Calculated properties

When the band of the antisymmetric deformation of CH3 bonded to C (mixed with the scissor of CH2 bonded to C and N; antisymmetric deformation of CH3 bonded to N; 10 modes per cell) at the reacting site after the step Hf(NEtMe)4 → Hf(NEtMe)3* + NEtMe* on bare α-quartz SiO2(0001), closed by siloxane bridges (A_cell = 1.4 nm²) is calculated with r²SCAN+rVV10 (remark: such values missed their lab check in r2SCAN+rVV10; the product may have lower forms), the harmonic wavenumber of the band's lowest mode is 1467 cm-1 and the harmonic wavenumber of the band's highest mode is 1497 cm-1.